alpha-Al$_{2}$O$_{3}$ in R$\bar{3}$c, rhombohedral, Y$_{\mathrm{Al}}$–Y$_{\mathrm{Al}}$ center, charge +2, spin 1, about C1 symmetry, nucleus: Y with 8 O at 2.07 to 2.99 Å, part of the defect, 4.27 Å from the atom with the most spin
functional: PBEsol on HSE06 geometries
Voronoi atomic spin population ρ: 0.019 electrons

Cu$_{2}$O in Pn$\bar{3}$m, cubic, Mg$_{\mathrm{Cu}}$–Na$_{\mathrm{Cu}}$ center, q = +1
functional: r2SCAN
remark: such values missed their lab check, which had only other elements
Cu 2p binding energy shift from the defect-free crystal in the initial-state approximation, for one atom 2.9 Å from the defect centre (lower value of 2 site types at this distance): 0.47 eV
initial-state ΔE$_{B}$(Cu 2p) w.r.t. perfect crystal (avg. of 2 atoms at r = 2.9 Å from defect center, higher-valued of 2 site types at this r): 0.57 eV
Cu 2p ΔBE (initial state, defective minus perfect crystal, 2-atom average at 3.4 Å from the defect center): 0.38 eV
initial-state chemical shift of the copper 2p binding energy for one atom 4.2 Å from the centre of the defect, referenced to the perfect lattice: 0.31 eV
initial-state chemical shift of the copper 2p binding energy for one atom 4.3 Å from the centre of the defect, referenced to the perfect lattice: 0.28 eV
initial-state chemical shift of the copper 2p binding energy for one atom 4.7 Å from the centre of the defect, referenced to the perfect lattice: -0.17 eV

a-InGaZnO (In:Ga:Zn = 3:2:1), O atom (bonded to 4 In; 3.00 Å from the defect) at interstitial H (charge +1; as a hydroxyl; nearest metals In at 2.6 Å, In at 2.6 Å, Ga at 2.6 Å, Ga at 2.7 Å and In at 3.0 Å)
functional: HSE06 on r²SCAN geometries
remark: such values missed their lab check; a learned potential made the glass
oxygen-17 quadrupolar coupling C_Q: 1.21 MHz

first intermediate in the aqueous cleavage of the Si-As bond of SiH2(OH)-AsH2 (a cluster model of arsenic-doped silicon) by NH2O⁻, 3 further explicit waters, etchant at 1 mol/L, associative path; at this point: adduct
functional: ωB97M-V/SMD//B3LYP-D4
bond order (Wiberg) of the Si–As linkage to the departing fragment: 0.88
IAO charge on the central Si atom: 1.00 e
IAO partial charge of the leaving arsenic atom: -0.19 e

F⁻-induced Si–N bond scission in Si(OH)$_{3}$-NHSi(NH$_{2}$)$_{3}$ (a cluster representing silicon nitride) in water, 3 additional explicit H₂O, etchant at 1 mol L⁻¹, alternative pathway (associative) rather than the lowest found
functional: PBE0-D3(BJ)/SMD//B3LYP-D4
remark: this method missed its lab check; ωB97M-V's Si-N barriers are far below those from measured etch rates
Δ‡G at 25 °C (greatest increase from the reactants or any preceding local minimum): 66.8 kJ/mol

a-GaZnO (Ga:Zn = 1:5), O atom (bonded to 4 Zn; 2.92 Å from the defect) at an O vacancy (charge +2; the missing O was bonded to 1 Ga and 2 Zn; nearest metals Zn at 2.2 Å, Zn at 2.3 Å, Ga at 2.7 Å, Ga at 3.1 Å and Zn at 3.3 Å)
functional: LAK on r²SCAN geometries
remark: such values missed their lab check; a learned potential made the glass; includes a lasting rearrangement of the glass
oxygen-17 quadrupolar coupling C_Q: 4.25 MHz

N substituting for the Ge atom at a dangling-bond site (three Ge back bonds) near the SiO$_{2}$/Ge(001) interface, 1.0 angstroms inside the germanium from interface 2
functional: HISS
remark: one site in one model; one charge is only metastable; the same calculation in HSE06 missed its lab check
ε(0/-1) − E$_{VBM}$, Ge: 0.99 eV
ε(-1/-2) − E$_{VBM}$, Ge: 1.19 eV

polar orthorhombic (Pca21) HfO2 with Mg on 6.25% of the cation sites and Mo on 6.25% of the cation sites, stress-free, one quasi-random Hf28Mg2Mo2O64 cell, uniform polarization reversal with the polar and spacer layers swapping roles
functional: r²SCAN+rVV10
remark: another path to the same state is lower
average volume per cation in the transition-state structure: 34.72 Å³
calculated electronic band gap (at the transition state): 2.47 eV